DFT results

Compound & System & Functional & Remark & Reaction energy ΔE$_{r}$ (E$_{FS}$ − E$_{IS}$) [eV] \\
\hline
Ge_2O≡Ge dangling bond near the Ge(001)/GeO$_{2}$ interface & 0.9 Å into the Ge from interface 1, total charge 0, reaction: Ge• + HF → Ge-F + H & HISS & one path at one site in one model; the path dips below its end; not checked against measurements & 1.44 \\
a regular Al-O bond near the interface of Al2O3 on GaN(0001) & 1.1 Å into the amorphous Al2O3 from interface 2, the N face, (000-1), of GaN against Al2O3, total charge 0, reaction: among the atoms of Al-O + HF, a step that breaks Al-O and O-H and forms Al-O and O-H & HISS & one path at one site in one model; not checked against measurements & 0.43 \\
gallium dangling bond back-bonded to three nitrogen atoms near the interface of SiO$_{2}$ on polar Al$_{0.25}$Ga$_{0.75}$N faces & 0.6 Å into the Al0.25Ga0.75N from interface 1, the metal face, (0001), of Al0.25Ga0.75N against SiO2, total charge 0, reaction: among the atoms of Ga• + NH3, a step that breaks N-H and forms Ga-H & r²SCAN+rVV10 & one path at one site in one model; not checked against measurements & 1.27 \\
vacant O site near the interface of orthorhombic-phase Hf$_{0.5}$Zr$_{0.5}$O$_{2}$(100) on amorphous SiO$_{2}$ & 0.6 Å into the amorphous SiO2 from interface 1, total charge +2, reaction: H in the O vacancy + H on a nearby anion → the vacancy + H2 & HISS & one path at one site in one model; the products have a lower arrangement; not checked against measurements & 1.79 \\